DFT results

otherwise chlorine-terminated Si(001)-2×1 surface, reaction PCl3(g) → PCl2* + Cl* (dissociative adsorption) at the two atoms of one dimer (bare Si and bare Si), 2.36 nm² supercell
functional: transition-state theory on rev-vdW-DF2//r²SCAN+rVV10
remark: r2SCAN+rVV10 missed its lab check on barriers
log10 of the barrier-crossing rate in s⁻¹ per vacant site from the gas phase at 1000 °C and 1 Torr: 4.3

α-cristobalite SiO2(101) with 4.9 F per nm², ligand transfer F* + Ga(CH3)3 → CH3* + GaF(CH3)2, which hands CH3 to a top Si atom (originally bonded to 3 O and 1 F), 1.63 nm² cell
functional: transition-state theory on rev-vdW-DF2//r²SCAN+rVV10
remark: r2SCAN+rVV10 missed its lab check on barriers
log10 r (r in s⁻¹ per free site) from the gas phase at 1 Torr, 150 °C: -9.4
log10 r (r in s⁻¹ per free site) from the gas phase at 1 Torr, 250 °C: -7.7
log10 r (r in s⁻¹ per free site) from the gas phase at 1 Torr, 350 °C: -6.5
log10 of the unimolecular rate constant in s⁻¹ at 150 °C, adsorbed state to transition state: -0.6
log10 of the unimolecular rate constant in s⁻¹ at 250 °C, adsorbed state to transition state: 1.6
log10 of the unimolecular rate constant in s⁻¹ at 350 °C, adsorbed state to transition state: 3.1

Si0.5Ge0.5(100)-(2×1) with one F per dimer atom, etch step (*Ge)(*Si)SiF2 + HF(g) → (*Si)SiF3 + *GeH (HF breaking the Si-Ge back bond; once the site has reacted with 1 F2), initial bond lengths of one Si at the site: Si–F 1.59 and 1.59 Å, Si–Si 2.34 Å, Si–Ge 2.38 Å, 1.22 nm² surface cell
functional: transition-state theory on ωB97M-V//r²SCAN+rVV10
remark: r2SCAN+rVV10 missed its lab check on barriers; one random arrangement of the alloy
log10 r (r in s⁻¹ per free site) from the gas phase at 1 Torr, 25 °C: -15.6
log10 r (r in s⁻¹ per free site) from the gas phase at 1 Torr, 250 °C: -8.0
log10 r (r in s⁻¹ per free site) from the gas phase at 1 Torr, 600 °C: -3.8
log10 of the unimolecular rate constant in s⁻¹ at 25 °C, adsorbed state to transition state: -13.6
log10 of the unimolecular rate constant in s⁻¹ at 250 °C, adsorbed state to transition state: -2.6
log10 of the unimolecular rate constant in s⁻¹ at 600 °C, adsorbed state to transition state: 3.2

Cl-covered Ge(111), reaction SiH3(g) + Cl* → SiH3Cl(g) (abstraction by a radical) at a surface Ge atom, 1.25 nm² cell
functional: transition-state theory on HSE06-D3(BJ)//r²SCAN+rVV10
remark: r2SCAN+rVV10 missed its lab check on barriers
log10 r (r in s⁻¹ per free site), from the gas phase at 1 Torr and 300 °C: 4.0
log10 r (r in s⁻¹ per free site), from the gas phase at 1 Torr and 400 °C: 4.0
log10 r (r in s⁻¹ per free site), from the gas phase at 1 Torr and 500 °C: 4.1
log10 of the rate coefficient in s⁻¹ for crossing the barrier out of the adsorbed state at 300 °C: 11.2